Computed values

- AgZnSe2 (#115): r²SCAN K0 60 GPa
- PmCu2BS4 (#121): r²SCAN K0 97 GPa
- FeCoGe4 (#65): r²SCAN K0 118 GPa
- CaIr2P2 (P3221): r²SCAN K0 149 GPa
- NaLiZrWN4 (#7): r²SCAN K0 65 GPa
- HfSi2O6 (#5): r²SCAN K0 25 GPa
- Be6Si5O12 (#217): r²SCAN K0 174 GPa
- PbSnO3 (#186): r²SCAN K0 50 GPa
- SrCo2Al9 (I41/amd): r²SCAN K0 100 GPa
- Sr2In (#62): r²SCAN K0 22 GPa
- pyrite-type MgTe2: r²SCAN K0 41 GPa
- Mg3TeSe2 (#9): r²SCAN+rVV10 K0 46 GPa
- LuMo5ReSe2S6 (#1): r²SCAN K0 88 GPa
- ScRh3Ga2 (Cmmm): r²SCAN K0 188 GPa
- Ta3W2B12 (#71): r²SCAN K0 304 GPa
- Ti2Ta (#139): DFT-LDA K0 145 GPa
- NiCr2O7 (#14): r²SCAN+U K0 14 GPa
- Li3MgB6C6 (#149): r²SCAN K0 147 GPa
- CsTi6Ge4Si2Te6 (Fmmm): r²SCAN K0 34 GPa
- NbV2O7 (#205): r²SCAN K0 85 GPa
- Li2Si2O5 (#39): r²SCAN K0 72 GPa
- TaAs2 (#12): r²SCAN+rVV10 K0 148 GPa
- CoBeAl3 (#63): r²SCAN K0 122 GPa
- zinc-blende AlAs: r²SCAN K0 76 GPa [measured: bulk modulus 77.9 GPa (zincblende)]
- Cs2Cd3Te4 (#72): r²SCAN+rVV10 K0 20 GPa
- Sc3SiTe2 (#12): r²SCAN K0 70 GPa
- m-ZrO2: r²SCAN K0 189 GPa [measured: bulk modulus 210 GPa (ZrO2 type, 7-coordinated)]
- Zr2CI2 (#156): r²SCAN+D4 K0 47 GPa
- Ti3ZnN (#221): r²SCAN K0 174 GPa
- Ba16GeO17 (P1): r²SCAN+rVV10 K0 69 GPa
- ReBO4 (#141): r²SCAN K0 267 GPa
- TiWSi4 (#181): r²SCAN K0 193 GPa